Crystal	Space group	System	Functional	Remark	Surface energy [J/m²]
Ta2Ir2AlSb	I-42d	(110) surface, 4.3 Å film	HSEsol	doubtful: it includes the strain energy of another functional's geometry	2.47
Cd4MnS4Se(100)	I-4	4.6-Å-thick slab	DFT (r2SCAN)	-	0.67
Ir5RhAl6(010)	Cmmm	19.0-Å-thick slab	MS0	doubtful: it includes the strain energy of another functional's geometry	2.17
SrNiCu2	R-3m	(10-10) surface, 3.6 Å film	WC	-	1.72
RhPt2Al4(0001)	R-3m	13.7-Å-thick slab	DFT (r2SCAN)	-	1.55
ScCoBN(100)	P4/nmm	6.6-Å-thick slab	PET-OMat-S (machine-learned potential)	-	2.10
Cu2AsCl(11-20)	P3m1	10.0-Å-thick slab	DFT (r2SCAN)	-	0.03
LaPd2GaGe(100)	P4/nmm	4.3-Å-thick slab	DFT (r2SCAN)	-	1.19
V2CGe	P63/mmc	(11-20) surface, 5.9 Å film	DFT (PBEsol)	-	2.76
La4Sc(101)	I4/mmm	10.7-Å-thick slab	rMS-RPBEl	doubtful: it includes the strain energy of another functional's geometry	0.87
PdAg4Sn(010)	C2/m	4.3-Å-thick slab	HSE12s	doubtful: it includes the strain energy of another functional's geometry	0.77
Mg2GeO4(010)	Pbam	9.0-Å-thick slab	DFT (r2SCAN)	doubtful: the reference from which the result counts may be unsound	1.43